Computed values

rev-vdW-DF2 on r2SCAN+rVV10 geometries predicts that the reaction Hf-N + H2 → Hf-H + H-N of one molecule with one Hf-N bond in Hf2Si2O5N2 (amorphous) (for a single 2.05 Å bond selected for its low transition-state energy, attacked Hf coordinated by 4 O and 1 N, leaving N by 1 Si and 2 Hf at 99° and 122° to that bond) (remark: barely checked against measurements; a learned potential made the glass; probably about 0.2 eV too low, to judge by coupled cluster on molecules; the search is unsure in glasses with a metal; the attacked bond doesn't fully break) has a TS energy (relative to the isolated molecule and bare glass) of 0.75 eV and an activation energy relative to the molecule's lowest-energy state next to the bond of 0.24 eV. rev-vdW-DF2 on r2SCAN+rVV10 geometries gives the reaction Si-Si + HCl → Si-Cl + H-Si of one molecule with one Si-Si bond in amorphous Si40O70 (SiOₓ, x = 1.75) (at one 2.35 Å bond selected for low transition-state energy, attacked Si coordinated by 3 O and 1 Si, leaving Si by 3 O and 1 Si, its other bonds at 102°, 103° and 132° to the breaking bond) (remark: barely checked against measurements; the glass is a bond-switching model; probably about 0.2 eV too low, to judge by coupled cluster on molecules; the highest of 2 saddles) a TS energy (relative to the isolated molecule and bare glass) of 1.11 eV and an activation energy relative to the molecule's lowest-energy state next to the bond of 1.40 eV. HSE06-D3(BJ)//r2SCAN+rVV10 gives the etch step (*N)SiF3 + HF(g) + HF(g) → *NH + HF(g) + SiF4(g) (HF breaking the last Si-N back bond, with a second HF as the proton's relay; once the site has reacted with 2 HF) on β-Si3N4(0001) with 6.0 OH and 6.0 NH per nm² (1.50 nm² cell) (remark: r2SCAN+rVV10 missed its lab check on barriers; the surface is metastable, as it has a lower form) a relative TS energy (separated reactants = 0) of 0.60 eV. r2SCAN+rVV10 gives the reaction O-H* + Si2Cl6 → O-Si(SiCl3)Cl2* + HCl (first ligand exchange; SiCl3 = trichlorosilyl) on dried amorphous SiO2, with strained, exposed Si and 1.4 free OH per nm² (periodic cell with a 1.45 nm² cross section) (remark: this method missed its lab check on barriers; one patch of a glass that a learned potential made) a relative energy of the TS (separated reactants = 0) of 0.11 eV and a transition-state energy relative to the adsorbed products of 0.66 eV. r2SCAN on r2SCAN+rVV10 geometries gives the reaction Ti-O + HCl → Ti-Cl + H-O of one molecule with one Ti-O bond in TiO2 (amorphous) (single 1.92 Å bond picked for low TS energy, attacked Ti 5-fold coordinated by O, leaving O 3-fold coordinated by Ti with its other bonds at 101° and 131° to this one) (remark: barely checked against measurements; a learned potential made the glass; probably about 0.2 eV too low, to judge by coupled cluster on molecules; the search is unsure in glasses with a metal; the attacked bond doesn't fully break) a TS energy (relative to the isolated molecule and bare glass) of 0.69 eV. rev-vdW-DF2 on r2SCAN+rVV10 geometries gives the reaction Si-N + H2 → Si-H + H-N of one molecule with one Si-N bond in Si4O5N2 (amorphous) (one 1.84 Å Si–N bond selected for low transition-state and low product energies, attacked Si with 3 O and 1 N neighbours, leaving N with 3 Si neighbours at 110° and 142° to the bond) (remark: barely checked against measurements; a learned potential made the glass; probably about 0.2 eV too low, to judge by coupled cluster on molecules) a TS energy (relative to the isolated molecule and bare glass) of 1.37 eV and an activation energy relative to the molecule's lowest-energy state next to the bond of 0.98 eV. PBE0-D3(BJ) on r2SCAN+rVV10 geometries gives the reaction Si-C + HBr → Si-Br + H-C of one molecule with one Si-C bond in amorphous SiOCN with 11 at.% H (Si40O40N18C10H14 model) (a single Si–C bond of 2.03 Å picked for a low-lying TS, where the attacked Si has 1 O, 1 N and 2 C neighbours and the leaving C has 4 Si, inclined at 99°, 115° and 116° to the bond) (remark: barely checked against measurements; the glass is a bond-switching model; probably about 0.2 eV too low, to judge by coupled cluster on molecules; the highest of 2 saddles) a TS energy (relative to the isolated molecule and bare glass) of 0.75 eV and an activation energy relative to the molecule's lowest-energy state next to the bond of 1.36 eV. r2SCAN on r2SCAN+rVV10 geometries predicts that the reaction Sn-O + H2O → Sn-OH + H-O of one molecule with one Sn-O bond in ZnSnO3 (amorphous) (single site picked for low TS energy, d(Sn–O) = 2.15 Å, attacked Sn coordination 6 O, leaving O coordination 2 Sn + 1 Zn, angles to the bond at that O = 102°, 103°) (remark: barely checked against measurements; a learned potential made the glass; other bonds change too; probably about 0.2 eV too low, to judge by coupled cluster on molecules; the search is unsure in glasses with a metal; the attacked bond doesn't fully break) has a TS energy (relative to the isolated molecule and bare glass) of 0.51 eV and an activation energy relative to the molecule's lowest-energy state next to the bond of 0.76 eV. PBE0-D3(BJ) on r2SCAN+rVV10 geometries predicts that the reaction La-O + H2 → La-H + H-O of one molecule with one La-O bond in LaAlO3 (amorphous) (attack at La in 8-fold O coordination, breaking a typical 2.5 Å bond to O, which has 1 Al and 3 La nearest neighbors and bond angles of 92°, 98° and 104° with that bond) (remark: barely checked against measurements; a learned potential made the glass; other bonds change too; probably about 0.2 eV too low, to judge by coupled cluster on molecules; the search is unsure in glasses with a metal; leaves out any barrier to the bond's final parting; includes a lasting rearrangement of the glass) has a TS energy (relative to the isolated molecule and bare glass) of 1.75 eV. r2SCAN on r2SCAN+rVV10 geometries gives the reaction Ge-Se + HBr → Ge-Br + H-Se of one molecule with one Ge-Se bond in amorphous GeSe2 (lowest found in a search over such bonds) (remark: barely checked against measurements; a learned potential made the glass; probably about 0.2 eV too low, to judge by coupled cluster on molecules) a TS energy (relative to the isolated molecule and bare glass) of 0.47 eV. r2SCAN+rVV10 predicts that the reaction Si-Si + HCl → Si-Cl + H-Si of one molecule with one Si-Si bond in amorphous SiOₓ with x = 1.5 (modelled as Si44O66) (mean over 3 typical bonds) (remark: barely checked against measurements; the glass is a bond-switching model; probably about 0.2 eV too low, to judge by coupled cluster on molecules; many such bonds gave no path) has a TS energy (relative to the isolated molecule and bare glass) of 1.62 eV and an activation energy relative to the molecule's lowest-energy state next to the bond of 1.55 eV. rev-vdW-DF2 on r2SCAN+rVV10 geometries predicts that the reaction Al-O + H2 → Al-H + H-O of one molecule with one Al-O bond in Al2SiO5 (amorphous) (one representative bond, d(Al–O) = 1.74 Å, forming ∠Al–O–Al = 100° and 129°, attacked Al bound to 4 O, leaving O to 3 Al) (remark: barely checked against measurements; a learned potential made the glass; other bonds change too; probably about 0.2 eV too low, to judge by coupled cluster on molecules; the search is unsure in glasses with a metal; the attacked bond doesn't fully break; a higher saddle may lie on the way) has a TS energy (relative to the isolated molecule and bare glass) of 2.54 eV and an activation energy relative to the molecule's lowest-energy state next to the bond of 1.35 eV. PBE0-D3(BJ) on r2SCAN+rVV10 geometries gives the reaction B-O + CH3OH → B-OCH3 + H-O of one molecule with one B-O bond in BPSG (Si28B6P4O75 model, Si:B:P = 14:3:2) (one typical scissile bond of 1.35 Å, first coordination shell of the attacked B: 3 O, of the leaving O: 1 B and 1 Si subtending 149°) (remark: barely checked against measurements; the glass is a bond-switching model; probably about 0.2 eV too low, to judge by coupled cluster on molecules; the attacked bond doesn't fully break; the energy may include a settling of the glass) a TS energy (relative to the isolated molecule and bare glass) of 1.28 eV. PBE0-D3(BJ) on r2SCAN+rVV10 geometries gives the reaction Ge-Se + CH3OH → Ge-OCH3 + H-Se of one molecule with one Ge-Se bond in GeSe (amorphous) (one selected typical bond of 2.4 Å, first shell of 2 Se and 2 Ge around the attacked Ge and 2 Ge around the departing Se, whose bond angle is 96°) (remark: barely checked against measurements; a learned potential made the glass; probably about 0.2 eV too low, to judge by coupled cluster on molecules) a TS energy (relative to the isolated molecule and bare glass) of 2.49 eV and an activation energy relative to the molecule's lowest-energy state next to the bond of 3.17 eV. r2SCAN+rVV10 predicts that the reaction Ta-N + CH3OH → Ta-OCH3 + H-N of one molecule with one Ta-N bond in Ta3N5 (amorphous) (single 2.11 Å bond chosen for low ETS, 6 N around the attacked Ta and 4 Ta around the leaving N, whose other bonds make 95°, 119° and 148° with this one) (remark: barely checked against measurements; a learned potential made the glass; other bonds change too; probably about 0.2 eV too low, to judge by coupled cluster on molecules; the search is unsure in glasses with a metal; the attacked bond doesn't fully break) has a TS energy (relative to the isolated molecule and bare glass) of 1.13 eV and an activation energy relative to the molecule's lowest-energy state next to the bond of 0.59 eV. rev-vdW-DF2 on r2SCAN+rVV10 geometries gives the reaction La-O + NH3 → La-NH2 + H-O of one molecule with one La-O bond in La2Si2O7 (amorphous) (lowest of all such bonds tested) (remark: barely checked against measurements; a learned potential made the glass; probably about 0.2 eV too low, to judge by coupled cluster on molecules; the search is unsure in glasses with a metal; the attacked bond doesn't fully break) a TS energy (relative to the isolated molecule and bare glass) of 0.04 eV.